| compound | space group | system | functional | remark | result |
|---|---|---|---|---|---|
| amorphous In-Zn oxide (In:Zn = 5:1) | - | O atom (bonded to 2 In and 2 Zn; 3.01 Å from the defect) at an O vacancy holding two H (charge 0; as two H on metals; the missing O was bonded to 4 In and 1 Zn; nearest metals Zn at 1.7 Å, In at 2.4 Å, In at 2.6 Å, In at 2.7 Å and In at 2.7 Å) | r2SCAN | such values missed their lab check; a learned potential made the glass | ¹⁷O QCC (C_Q) -1.94 MHz; quadrupole asymmetry parameter η 0.41 |
| H-covered AlN(0001)-2×2 with N adatoms | - | reaction Mg(C5H5)2(g) + H* → MgC5H5* + C5H6(g) (exchange with a surface group; the molecule's C atom bonds to the surface group's H atom, and the rest of the molecule stays on the surface) at a surface N adatom, 1.00 nm² cell | transition-state theory on HSE06-D3(BJ)//r²SCAN+rVV10 | not checked against measurements; a higher saddle may lie on the way; the products lie above the transition state; the saddle covers only a later part of the step | common logarithm of the rate constant in s⁻¹ for going from the path's initial state over the barrier at 1100 °C 8.2; common logarithm of the rate constant in s⁻¹ for going from the path's initial state over the barrier at 1350 °C 8.9; common logarithm of the rate constant in s⁻¹ for going from the path's initial state over the barrier at 1600 °C 9.4 |
| argutite (GeO$_2$) | - | F-for-O substitution, μ$_i$ = μ$_i$(pure element) for every species | rev-vdW-DF2 with HSE06 band edges | not checked against measurements | ΔH$_f$ (E$_F$ = E$_{VBM}$ + E$_g$/2) -0.83 eV; stable charge state q at midgap E$_F$ 1 e |
| NO on the TiN(111) surface with a full monolayer of O substituting for the next N layer | - | coverage 1.08 × 10¹⁴ cm⁻², molecular state | RPBE | not checked against measurements; an idealized termination; a bond of the surface opens | adsorption energy (negative if bound) -0.91 eV |
| an isolated pair of neutral Pd and Cs atoms | - | lowest electronic state found, relative to the separate atoms | scalar-relativistic r²SCAN | not checked against measurements | pair interaction energy at an interatomic distance of 2.4 Å -1.856 eV |
| gaseous Mo(CO)2(NH3) | - | name: amminedicarbonylmolybdenum | binary-encounter-Bethe (BEB) theory on Hartree-Fock orbitals with an ωB97M-V threshold | not checked against measurements; Hartree-Fock's electronic state may differ from DFT's; a ground state's spin is unsure | total electron ionization (EI) cross-section maximum 16.7 Å²; electron impact energy at maximum σ$_{ion}$ 74 eV |
| Ta at the Σ17 (530)[001] STGB in bcc Mo | - | solute concentration at the boundary of 1 atom/0.87 nm² | RPBE | the same calculation in r2SCAN missed its lab check | segregation energy at the preferred site with respect to the substitutional position in bulk Mo (negative = exothermic) -0.08 eV |
| tetragonal TiAl$_3$ | I4/mmm | randomly placed Al atoms on Ti sites, D0_22 phase, defects on 48% of Ti sites, or 12.0 per 100 total sites | r²SCAN on PBEsol geometries | a cell changed shape, which a film might not allow | electronic density of states at the Fermi energy, N(E$_F$) 0.41 states/(eV atom) |
| Ce-substituted Hf$_{0.5}$Zr$_{0.5}$O$_2$ (monoclinic, P21/c) with a Ce cation fraction of 6.25% | - | Hf$_{15}$Zr$_{15}$Ce$_2$O$_{64}$ SQS supercell, one configuration, matched to the polar phase's (001) plane at 0% biaxial strain, own lowest-energy orientation | LDA | not checked against measurements | smallest of the three pseudocubic lattice parameters 5.025 angstrom; intermediate axis length of the pseudocubic unit cell 5.215 angstrom; longest cell edge in the pseudocubic setting 5.246 angstrom |
| heavily sulfur-doped β-Ga$_2$O$_3$ (C2/m) with dopants occupying 5.56% of the oxygen sites (3.2×10²¹ atoms/cm³) | - | periodic array of neutral dopants, site beside 3 Ga (1 of them tetrahedral), at the undoped r2SCAN lattice, no spin-orbit coupling | HSE06 on r²SCAN geometries | not checked against measurements; the valence band edge is ill-defined | theoretical mean energy of the lowest impurity band in the gap (above the valence band edge) 0.48 eV; theoretical bottom of the lowest impurity band in the gap (above the valence band edge) 0.23 eV; theoretical top of the lowest impurity band in the gap (above the valence band edge) 0.66 eV; filling of the lowest impurity band in the gap 100 %; share on S of the lowest impurity band in the gap 34 %; share on S's neighbors of the lowest impurity band in the gap 11 % |
| amorphous In-Zn-O with In:Zn = 1:1 | - | 11 O atoms (those within 4 Å of the defect) at interstitial H (charge -1; as H on metal; nearest metals Zn at 1.7 Å, In at 1.8 Å, Zn at 2.7 Å, Zn at 2.8 Å and Zn at 2.8 Å) | r2SCAN | not checked against measurements; a learned potential made the glass; usually not the lowest form at this charge; without the cell's charged background, about 0.2 eV higher per unit of positive charge | mean initial-state chemical shift in O 1s binding energy with respect to the same sites in the defect-free host -0.20 eV |
| rearranged form of bare β-Si3N4(0001), after replacing 2 N by 3 O at 2.0 places per nm² | - | A = 1.50 nm² per surface cell | HSE06//r²SCAN+rVV10 | a rebuilt layer, which a real surface needn't reach | vacuum-level shift ΔE$_{vac}$ from the unmodified surface, with the slab-interior potential as reference 0.34 eV |
| amorphous InGaZnO4 with 6.9 OH per nm² | - | reaction O-H* + O-SiH2(NHtBu)* → (O)2SiH2* + tBuNH2 (later ligand exchange; following O-H* + SiH2(NHtBu)2 → O-SiH2(NHtBu)* + tBuNH2; the grafted Si is bonded to one O of the surface), 1.16 nm² cell | RPBE//r²SCAN+rVV10 | r2SCAN+rVV10 missed its lab check on barriers; may be largely strain; one patch of a glass that a learned potential made; other bonds change too; the saddle covers only part of the step | energetic span δE, max(E$_j$ − E$_i$) with state j after state i, desorption included 0.63 eV |
| amorphous SiO2 with 4.1 OH per nm² | - | reaction O-H* + Ru(chd)(CO)3 → O-Ru(CO)3(chd·H)* (Ru(chd)(CO)3 = tricarbonyl(1,3-cyclohexadiene)ruthenium) at a full inhibitor layer of trimethoxy(propyl)silane (bound by Si(nPr)(OMe)3 + H* → SiC5H13O2* + CH4O; 2.8 per nm²), 1.45 nm² cell, gas at 10 Pa | transition-state theory on r²SCAN+rVV10 | not checked against measurements; from a constrained structure, not a true saddle; one patch of a glass that a learned potential made; the final products' energy is unknown; the slab has a lower form; with estimated vibrations | log10 of the net rate per site in s⁻¹ at 150 °C, ignoring competing reactions -62.7; log10 of the net rate per site in s⁻¹ at 250 °C, ignoring competing reactions -51.0; log10 of the net rate per site in s⁻¹ at 350 °C, ignoring competing reactions -43.1 |
| gas-phase reaction Hf(CH3)2Cp2 + cyclo[OSiH2OSiH2OSiH2OSiH2] → Hf(OSiH2OSiH2OSiH2OSiH2CH3)(CH3)Cp2 | - | second reactant: a molecular model of a siloxane ring of four Si; surface modeled: silica | ωB97X-D3(BJ) | - | reaction entropy ΔS$_r$ (298 K, 1 bar) -178.3 J/(mol K); zero-point vibrational energy contribution to the heat of reaction 6.0 kJ/mol |
| gaseous IrO2F2 | - | name: difluorodioxoiridium | ωB97X-D3(BJ) | - | Hirshfeld partial charge on iridium 0.79 e; lowest O Hirshfeld atomic charge -0.20 e; most positive Hirshfeld charge on a single O atom -0.19 e; Hirshfeld atomic charge of each F -0.20 e; Hirshfeld N$_α$ − N$_β$ for the Ir atom 0.35; least positive Hirshfeld spin population of any oxygen atom 0.30 |
| monoclinic HfO$_2$ | - | As-for-O substitution, O site with CN = 3, As off-center, q = -1, defect conc. 1E20/cm3, excl. free-carrier scattering, direction-averaged | PBEsol (partly with r²SCAN force constants) + T-matrix and Boltzmann transport | the same calculation in r2SCAN missed its lab check on dopants that give free carriers; the defect's scattering is probably a little low; the host's anharmonic force constants fit less well than usual | κ$_{lat}$(200 K) 13.5 W m⁻¹ K⁻¹; κ$_{lat}$(400 K) 7.52 W m⁻¹ K⁻¹; κ$_{lat}$(600 K) 5.42 W m⁻¹ K⁻¹ |
| cubic TaC | Fm$\bar{3}$m | N trapped at a vacancy of C, N coordinated by 6 Ta | r2SCAN | - | nearest N–Ta separation 2.30 angstrom; off-center displacement of N from the vacancy at the nearest ideal C site 0.00 angstrom |
| Al(N(CH3)2)(hfac) adsorbed on Al-terminated θ-CuAl2(001) | - | hfac: hexafluoroacetylacetonate | rev-vdW-DF2 | - | shortest Al-Al bond length at the adsorbate/surface interface 2.56 angstrom; shortest interfacial N–Al bond, adsorbate N to surface Al 2.04 angstrom; shortest interfacial O–Al bond, adsorbate O to surface Al 1.92 angstrom; shortest interfacial C–Al bond, adsorbate C to surface Al 2.17 angstrom; Al–N bond length in the adsorbate 1.93 angstrom; C–N bond length in the adsorbate 1.49 angstrom |
| 3C-SiC | F$\bar{4}$3m | Co-for-C substitution, q = +1, Co relaxed off-site to a vacancy–interstitial-like geometry, no electron–phonon scattering, defect density 1e20 cm⁻³ | PBEsol (partly with r²SCAN force constants) + T-matrix and Boltzmann transport | the same calculation in r2SCAN missed its lab check on dopants that give free carriers; may not be converged in the phonon mesh; from a small supercell, whose images affect the defect strongly; rough, as a distortion around the defect is nearly unstable | lattice thermal conductivity at room temperature with defect scattering from the mass difference only 249 W m⁻¹ K⁻¹ |
| CH$_2$C⁻ formation from gas-phase CH$_2$=CF by electron attachment with loss of a neutral fluorine atom | - | parent molecule: 1-fluorovinyl radical | CCSD(T)//ωB97X-D3(BJ) | not checked against measurements | E$_{th}$ (thermochemical, 0 K) 3.35 eV |
| a-InGaZnO (In:Ga:Zn = 1:3:2) | - | O atom (bonded to 2 In and 1 Ga; 3.69 Å from the defect) at interstitial H (charge +1; as a hydroxyl; nearest metals Ga at 2.5 Å, In at 2.6 Å, Zn at 2.7 Å, Ga at 2.9 Å and Ga at 3.3 Å) | r2SCAN | not checked against measurements; a learned potential made the glass; without the cell's charged background, about 0.2 eV higher per unit of positive charge; with the core hole its sign may differ | ΔE$_B$(O 1s, initial state) with respect to the pristine-film O average -0.20 eV; initial-state ΔBE(O 1s) vs. the same atom without the defect -0.05 eV |
| aqueous acid–base equilibrium C$_3$H$_4$NS⁺ ⇌ H⁺ + C$_3$H$_3$NS | - | ligand, in any protonation state: thiazole | LC-ωPBE-D3(BJ)/SMD//B3LYP-D4 with no outer waters and a literature proton hydration energy | the same calculation in ωB97M-V/SMD missed its lab check; the method's mean absolute error on like measurements is 3.8 log units | negative base-10 logarithm of the acid dissociation constant at 25 °C 2.2 |
| pristine Ru(0001) | - | reaction [CHO2]* + Ru(tmm)(CO)3 → [CHO2]Ru(tmm)(CO)2* + CO (Ru(tmm)(CO)3 = tricarbonyl(trimethylenemethane)ruthenium) at a full inhibitor layer of HCOOH (bound by HCOOH → CHO2* + ½ H2; 7.6 per nm²), less one molecule per cell,, 1.57 nm² supercell, gas pressure 10 Pa | transition-state theory on r²SCAN+rVV10 | not checked against measurements; from a constrained structure, not a true saddle; with estimated vibrations | log10 of the prefactor of the reaction from the adsorbed state in s⁻¹ at 250 °C 13.1; common logarithm of the forward reaction rate coefficient (per second, from the adsorbed state) at 250 °C -13.6 |
| amorphous In-Ga-O with In:Ga = 1:2 | - | In atom (neighbours O at 2.05, 2.05, 2.07 and 2.16 Å; nearest metal Ga at 3.15 Å; 2.72 Å from the defect) at an O vacancy (charge +1; the missing O was bonded to 2 In and 1 Ga; nearest metals Ga at 1.9 Å, In at 2.7 Å, Ga at 3.0 Å, Ga at 3.2 Å and In at 3.2 Å) | r2SCAN | a learned potential made the glass; it may ionize in a larger cell; this form is never the stable one in HSE06 | s contribution to the local spin moment in the PAW sphere 0.002 electrons; spin-up minus spin-down p occupancy of the atom's PAW sphere 0.000 electrons; spin-up minus spin-down d occupation in the atom's PAW sphere 0.000 electrons |
| SiH2(NHtBu)2 adsorbed on bare C54-TiSi2(001) | - | coverage 0.64 × 10¹⁴ cm⁻², molecular state | rev-vdW-DF2 | the thin slab distorts; the surface is metastable, as it has a lower form; at best metastable, as a reacted form is lower in r2SCAN+rVV10 | closest bonding distance of adsorbate H to surface Ti 1.92 angstrom |
| VOCl$_3$ → VOCl$_2$ + Cl (gas phase) | - | - | r²SCAN-D4//ωB97X-D3(BJ) | not checked against measurements | bond dissociation energy (BDE) at 0 K 3.68 eV |
| (77$\bar{1}$)/($\bar{5}$$\bar{5}$7) asymmetric tilt boundary with a Σ11 misorientation about [1$\bar{1}$0] in face-centred cubic Ir | - | - | RPBE | the same calculation in r2SCAN missed its lab check | σ$_{GB}$ (grain boundary energy) 1.401 J/m2 |
| C$_3$H$_6$NO$_2$⁻ binding to [Al(H$_2$O)$_6$]³⁺ in water (giving [Al(C$_3$H$_7$NO$_2$)(OH)(H$_2$O)$_4$]²⁺ + H$_2$O) | - | ligand, in any protonation state: L-alaninate | r²SCAN-D4/SMD//B3LYP-D4 with no outer waters | the same calculation in ωB97M-V/SMD missed its lab check; the method's mean absolute error on like measurements is 8.8 log units | log10 K$_{assoc}$ at T = 25 °C 20.3 |
| scission of AlH(CH$_3$)F* into Al(CH$_3$)F* and H* on γ-TiAl(110) terminated by Al | - | - | harmonic transition-state theory on optB88-vdW//rev-vdW-DF2 | the same calculation in rev-vdW-DF2 missed its lab check on barriers | log10(k$_1$/s⁻¹), forward step, T = 200 °C 12.6; log10(k$_1$/s⁻¹), forward step, T = 300 °C 12.7; log10(k$_1$/s⁻¹), forward step, T = 400 °C 12.7; log10 k$_b$ (s⁻¹ per site, unit coverages) at 300 °C 8.6; log10 of the reactive sticking coefficient at 300 °C 0.0 |
| wurtzite CdS | P6$_3$mc | interstitial Fe, growth conditions chosen to minimise the dopant's formation energy, Fe chemical potential 0 eV referenced to the element | r²SCAN+rVV10 with HSE06 band edges | a lower state may be missing; an unsure finite-size correction; not checked against measurements | formation energy in the +3 charge state with the Fermi level at the valence band maximum -0.86 eV |
| sublimation reaction 2 Be(BH$_4$)$_2$(s) → Be$_2$B$_4$H$_{16}$(g) | - | infinite chains, sp. gr. I41cd, primitive cell containing 8 f.u. | rev-vdW-DF2 | this method missed its lab check on differences between like compounds; this functional's sublimation energies depend on the pseudopotentials | static energy of sublimation ΔE$_{sub}$, phonons and molecular vibrations excluded 113.5 kJ/mol; molar enthalpy of sublimation at T = 298 K 107.4 kJ/mol |